Simulation summary

crystal  system  theory  remark  result
clean Si(001)-2×1  reaction SiH2(g) → SiH2* (addition to dangling bonds; the Si atom bridges the two sites) at neighbouring atoms of two dimers in one row (bare Si and bare Si), 2.36 nm² cell  HSE06-D3(BJ)//r2SCAN+rVV10  r2SCAN+rVV10 missed its lab check on barriers; a lower path may exist; a state with two lone dangling bonds may have a lower, spin-polarized form  E$_{a}$ from the adsorbed state 1.16 eV; activation energy for the back reaction 1.11 eV
amorphous SiO2 with 4.1 OH per nm²  reaction O-SiH2(NEt2)* → O-SiH3* + EtN=CHMe (β-hydride elimination; following O-H* + SiH2(NEt2)2 → O-SiH2(NEt2)* + HNEt2; the grafted Si is bonded to one O of the surface), 1.45 nm² cell  r2SCAN+rVV10  not checked against measurements; one patch of a glass that a learned potential made  activation energy 2.71 eV; reverse activation energy from the adsorbed products 1.32 eV
H/Si$_{0.5}$Ge$_{0.5}$(100)-(2×1) (two H per dimer, one on each atom)  reaction AsH3 → AsH2* + H* (opening one of the surface's Si-Ge bonds), 1.22 nm² supercell  optB88-vdW//r2SCAN+rVV10  r2SCAN+rVV10 missed its lab check on barriers; one random arrangement of the alloy  activation barrier relative to the adsorbed state 1.72 eV; transition-state energy relative to the separated reactants 1.45 eV